Crystal & Symmetry & Case & Method & Result & lab value \\
\hline
InGaTe3 & Cmc21 & - & r²SCAN+D3(BJ) & lowest q = 0 optical phonon frequency ν_opt (minus sign if imaginary) 24.31 1/cm & - \\
Al3BN4 & P-43m, no. 215 & - & SOGGA & lowest q = 0 optical phonon frequency ν_opt (minus sign if imaginary) 328.3 1/cm & - \\
Ga2Al5Sb7 & R3m, no. 160 & - & PET-OMat-S+D3(BJ) (machine-learned potential) & lowest q = 0 optical phonon frequency ν_opt (minus sign if imaginary) 26.71 1/cm; direction-averaged lattice contribution to the thermal conductivity at room temperature 24.65 W/(m·K); basal-plane (⊥ c) lattice thermal conductivity at room temperature 25.86 W/(m·K); c-axis component of the lattice thermal conductivity tensor at room temperature 22.22 W/(m·K); orientation-averaged phonon thermal conductivity at room temperature for isotopically pure material 25.07 W/(m·K) & - \\
LiNbO3-type MgSiO3 & - & pressurized to 4.5 GPa & DFT-r2SCAN & lowest q = 0 optical phonon frequency ν_opt (minus sign if imaginary) 291.8 1/cm; direction-averaged lattice contribution to the thermal conductivity at room temperature 24.83 W/(m·K); basal-plane (⊥ c) lattice thermal conductivity at room temperature 25.14 W/(m·K); c-axis component of the lattice thermal conductivity tensor at room temperature 24.22 W/(m·K); orientation-averaged phonon thermal conductivity at room temperature for isotopically pure material 25.28 W/(m·K) & MgSiO3 (enstatite, Pbca) at ambient pressure: thermal conductivity = 4.47 W/(m K) (293 K), thermal conductivity = 4.34 W/(m K) (293 K) \\
Sn2PtS4Se2 & C2/m, no. 12 & (100)-plane biaxial strain: +1% & r²SCAN+D3(BJ) & lowest q = 0 optical phonon frequency ν_opt (minus sign if imaginary) 56.62 1/cm & - \\
Rb3TeH & Pm-3m, no. 221 & - & DFT-PBEsol & lowest q = 0 optical phonon frequency ν_opt (minus sign if imaginary) 40.61 1/cm; average high-frequency dielectric constant 4.052; static refractive index n(0) averaged over directions 2.013; optical birefringence (extraordinary minus ordinary) 0.000 & - \\
Sr3InO & Pm-3m, no. 221 & (001)-plane biaxial strain: +1% & DFT-r2SCAN & lowest q = 0 optical phonon frequency ν_opt (minus sign if imaginary) 83.15 1/cm; basal-plane ρ_e-ph at room temperature 68.52 micro-ohm cm; phonon resistivity ρ_ph parallel to c at room temperature 63.47 micro-ohm cm; EPC constant λ 0.444; average distance an electron travels between collisions at room temperature 4.326 nm & - \\
Mg2Ge3 & Pnnm & - & PET-OMat-S (machine-learned potential) & lowest q = 0 optical phonon frequency ν_opt (minus sign if imaginary) -74.11 1/cm & - \\
ZrNbMoPd & F-43m, no. 216 & - & MACE-MPA-0 (machine-learned potential) & lowest q = 0 optical phonon frequency ν_opt (minus sign if imaginary) 132.1 1/cm & - \\
WTiS2Se2 & R3m & - & r²SCAN+rVV10 & lowest q = 0 optical phonon frequency ν_opt (minus sign if imaginary) 24.48 1/cm & - \\
Y2Pt3Cu & R-3m & - & MACE-MPA-0 (machine-learned potential) & lowest q = 0 optical phonon frequency ν_opt (minus sign if imaginary) 47.52 1/cm & - \\
Mg2Zn4Se3Te3 & P3m1, no. 156 & - & PET-OMAD-S (machine-learned potential) & lowest q = 0 optical phonon frequency ν_opt (minus sign if imaginary) 20.68 1/cm; direction-averaged lattice contribution to the thermal conductivity at room temperature 5.342 W/(m·K); basal-plane (⊥ c) lattice thermal conductivity at room temperature 5.818 W/(m·K); c-axis component of the lattice thermal conductivity tensor at room temperature 4.390 W/(m·K); orientation-averaged phonon thermal conductivity at room temperature for isotopically pure material 5.494 W/(m·K) & - \\
LaHBrI & R3m, no. 160 & constrained to the LaFBrI lattice & PET-MAD-S 1.6+D3(BJ) (machine-learned potential) & lowest q = 0 optical phonon frequency ν_opt (minus sign if imaginary) 74.90 1/cm & - \\
K3Cd2Cl7 & I4/mmm, no. 139 & constrained to the Rb3Cd2Cl7 lattice & DFT-HSE06 & lowest q = 0 optical phonon frequency ν_opt (minus sign if imaginary) -32.64 1/cm & - \\
Mg7Se6Te & R3m, no. 160 & - & MACE-MPA-0 (machine-learned potential) & lowest q = 0 optical phonon frequency ν_opt (minus sign if imaginary) 25.29 1/cm & - \\
In3P2Sb & P3m1, no. 156 & - & PET-OMAD-S (machine-learned potential) & lowest q = 0 optical phonon frequency ν_opt (minus sign if imaginary) 38.46 1/cm; direction-averaged lattice contribution to the thermal conductivity at room temperature 8.607 W/(m·K); basal-plane (⊥ c) lattice thermal conductivity at room temperature 9.802 W/(m·K); c-axis component of the lattice thermal conductivity tensor at room temperature 6.216 W/(m·K); orientation-averaged phonon thermal conductivity at room temperature for isotopically pure material 8.632 W/(m·K) & - \\